DFT results

1. V7Rh [I4/mmm]: DFT-LDA density of states within about 0.2 eV of the Fermi level 0.866 states/eV per atom
2. Ba2SrIn3Ge3H3 [R3]: HSE06 hybrid DFT calculated band gap 0.93 eV
3. Cu2CdGeS3Se [Cm]: DFT (PBEsol) (remark: doubtful: the gap is so narrow that the bands may be inverted) hole mass (harmonic mean over directions) 1.042 m_e
4. TaW7 [C2/m], +1.6% uniaxial strain along [100]: r2SCAN meta-GGA volume 16.2 Å³/atom
5. C46H44N6S2 [P-1]: r2SCAN+D3(BJ) (remark: doubtful) mean electronic relative permittivity 4.948, long-wavelength refractive index (mean over directions) 2.224
6. In2PBi [I-42d]: HSE06 hybrid DFT calculated band gap 0.00 eV
7. C8H2Cl4O4 [C2/m], 6 GPa: rVV10 volume 11.6 Å³/atom
8. CaZnO2 [Pmmn]: DFT (PBEsol) volume 11.6 Å³/atom
9. CaPb3Ge2O8 [C2], uniaxial strain ε = -1% along [010]: r2SCAN meta-GGA mean electron mass 1.29 m_e
10. Mn2CoGe [P4/mmm], (001) plane strained biaxially by +1.5%: MACE-MPA-0 (machine-learned potential) volume 12.4 Å³/atom
11. Si3Ge5O16 [P1], 3 GPa: HSE06 hybrid DFT (remark: doubtful) hole mass (harmonic mean over directions) 3.665 m_e
12. In2TeSe [Fmmm], (010) plane strained biaxially by -0.75%: r2SCAN meta-GGA lattice constant a 6.996 Å, lattice constant b 11.79 Å, lattice constant c 11.96 Å, density 5.877 g/cm³, mean distance to the nearest neighbour 2.892 Å, shortest distance from Se to its first shell of neighbours 2.626 Å
13. PtCo2CuAl4 [R-3m]: r2SCAN meta-GGA density of states within about 0.2 eV of the Fermi level 0.286 states/eV per atom
14. Fe6Pt5Ni [Immm], +2% biaxial strain in the (100) plane, other dimensions held: r2SCAN meta-GGA net moment 1.80 μB/atom
15. delafossite CuInO2: B3PW91 calculated smallest direct gap 2.906 eV
16. Cd4SSe2Te [P4/mmm]: HSE06 hybrid DFT density of states within about 0.2 eV of the Fermi level 0.060 states/eV per atom